{"formula": "PdPtAsI", "case": "atomically thin sheet, in-plane εxx = εyy = -1%", "xc": "PET-OMAD-S (machine-learned potential)", "strain energy Es [meV per atom]": 2.303, "mean normal membrane stress (tension positive) [N/m]": -1.087}
{"formula": "rhombohedral GeBi2Te4", "sg": "R-3m, rhombohedral", "case": "at 4.5 GPa", "experiment": "GeBi2Te4 (R-3m) at ambient pressure: band gap = 0.18 eV", "xc": "HSE06 hybrid DFT", "theoretical smallest direct gap [eV]": 0.581}
{"formula": "Au5Ag6In3", "sg": "P3m1", "xc": "r2SCAN meta-GGA", "electronic DOS in a window of about ±0.4 eV centered on the Fermi energy [states/eV per atom]": 0.253}
{"formula": "SrCaZrTiO6", "sg": "F-43m", "xc": "GGA-PBE", "remark": "doubtful", "average Zr-site bond length (6 nearest neighbors) [Å]": 2.069}